Crystal & Symmetry & Method & Volume per atom [Å³/atom] \\
\hline
ScRuIn$_{5}$ & #123 & DFT (PBEsol) & 21.4 \\